Computed values

* AlInLi2S4 (I-4): r²SCAN+D3(BJ) ⟨ε∞⟩ 4.357, static refractive index n(0) averaged over directions 2.087, extraordinary minus ordinary refractive index 0.048
* MgLi2GeSe4 (I-4): GAM ⟨ε∞⟩ 5.017, static refractive index n(0) averaged over directions 2.240, extraordinary minus ordinary refractive index 0.083
* Na3LiH4Se4 (P1): r2SCAN meta-GGA ⟨ε∞⟩ 2.838, static refractive index n(0) averaged over directions 1.685
* Na4Fr4Te3Se (I4mm): DFT (PBEsol) ⟨ε∞⟩ 4.760, static refractive index n(0) averaged over directions 2.182, extraordinary minus ordinary refractive index -0.020
* AlSiP (Cm): DFT (PBEsol) (remark: doubtful) ⟨ε∞⟩ 10.19, static refractive index n(0) averaged over directions 3.192
* CaGeF6 (R-3): DFT-LDA ⟨ε∞⟩ 2.066, static refractive index n(0) averaged over directions 1.438, extraordinary minus ordinary refractive index 0.009
* ScAgSe2 (R3m), +1.5% uniaxial strain along [0001]: r²SCAN+D3(BJ)-ATM ⟨ε∞⟩ 8.421, static refractive index n(0) averaged over directions 2.902
* CsKH2S2 (Pm): DFT (PBEsol) ⟨ε∞⟩ 2.974, static refractive index n(0) averaged over directions 1.724